SnI$_{2}$Cl$_{6}$ (Imm2) by rev-vdW-DF2 → mean atomic volume 38.3 Å³/atom